Simulation summary

DFT (r2SCAN) run on Ga₅Mg (110) [C2/m], thickness t = 11.0 Å (remark: doubtful: it includes the strain energy of another functional's geometry) finished: surface energy σ = 0.56 J m-2
hybrid DFT (HSE06) run on Al₄Ir₂NiPt [P4mm], Zn_Ir defect (8-fold site), substitution level 1/8 finished: ΔE_sub = 2.70 eV
DFT (r2SCAN) run on Ti6CN2 [P42/mnm], (001) surface, 18.2 Å film finished: average DOS within approximately ±0.2 eV of the Fermi level = 0.654 states/eV per atom
DFT (r2SCAN) run on MnNiSn [P63/mmc], (11-20) surface, 8.6 Å film finished: magnetization M = 1.42 μB per atom
HSE06+D3(BJ) run on Ga₅In₃S₂Se₆ [P3m1], S_Se⁰ defect (site 1 of 6), supercell size: 48 atoms, reference: pure elements (remark: doubtful: it includes the strain energy of another functional's geometry) finished: formation enthalpy = -0.31 eV
HSE12s run on BaYAgSe3 [Cmcm] finished: theoretical bandgap = 2.14 eV
hybrid DFT (HSE06) run on BrFFr₃H [C2/m] (remark: doubtful: the cell and its end members may not have kept one structure) finished: ΔE_mix vs. P3̄m1 Fr₃HF₂ and P3̄m1 Fr₃HBr₂ = 46.92 meV/atom
r2SCAN+SOC run on CaLaPt4Sn2 [P-6m2], Pb substituting for Sn, 1 in 8 finished: average DOS within approximately ±0.4 eV of the Fermi level = 0.483 states/eV per atom
optPBE-vdW run on Ag₆Au₅Cu [Immm], V_Ag⁰ defect (next to 4 Ag, 6 Au and 2 Cu), supercell size: 36 atoms, reference: pure elements (remark: doubtful: it includes the strain energy of another functional's geometry) finished: formation enthalpy = 0.42 eV
DFT (PBEsol) run on AuCu₃Sn₄ (101̄0) [P3̄m1], thickness t = 10.8 Å finished: work function = 4.39 eV
DFT (PBEsol) run on SiTiW [Pnma] finished: volume per atom = 14.9 Å³/atom
DFT (r2SCAN) run on HfN₅Ti₅ [C2/m], Nb_Hf defect, substitution level 1/4 finished: average DOS within approximately ±0.4 eV of the Fermi level = 0.463 states/eV per atom
hybrid DFT (HSE06) run on C₄Hf₂N₄TiZr₅ [C2/m] finished: theoretical bandgap = 0.00 eV
DFT (r2SCAN) run on CrFe₄Ir [F4̄3m], V_Cr⁰ defect, supercell size: 24 atoms, reference: pure elements (remark: doubtful: it includes the strain energy of another functional's geometry) finished: formation enthalpy = 1.80 eV
vdW-DF2 run on Au₂Ge₂MgSr [C2/m], Cu_Au defect, substitution level 1/8 finished: average DOS within approximately ±0.4 eV of the Fermi level = 0.397 states/eV per atom
DFT (r2SCAN) run on Pt₄Ru₅ (001) [I4/mmm], thickness t = 3.8 Å finished: work function = 5.45 eV